First-principles data

At the r2SCAN (our DFT code, on VASP's structure) level, sample 2 of the a-Ti₀.₃₃(Si,Ge)0.67/Si₀.₅Ge₀.₅ contact stack with As in place of Ge in the film (site 5, coordination shell of 5 Ti, 1 Ge and 1 Si) shows a bulk-to-site segregation energy of -1.12 eV and a change in electron barrier height (ΔΦB,n) of -0.023 eV.

At the r2SCAN (VASP, relaxed, k points: 4) level, B for Si in the film (site 8, with 7 Ti and 1 Si as neighbours) at a contact of amorphous Ti0.50Si0.50 on Si, sample 1 shows a bulk-to-site segregation energy of -0.66 eV, a change in electron barrier height (ΔΦB,n) of 0.044 eV and a dopant-induced volume change of -6.51 Å3.